MoSiGe (P3<sub>2</sub>12, #153), +0.75% biaxial strain in the (0001) plane by PBEsol+DMFT -> maximum PM-phase persistent d-shell moment 0.015 μ_B, largest instantaneous d-shell magnetic moment 1.700 μ_B